1. InGaZnO4 in a low-density amorphous state at 4.75 g/cm³, O atom (bonded to 2 In and 1 Ga at 1.90 to 2.14 Å), pristine, quenched model 5: r²SCAN (remark: such values missed their lab check; a learned potential made the glass) nuclear quadrupole coupling constant C_Q of ¹⁷O 3.16 MHz, electric field gradient asymmetry parameter 0.35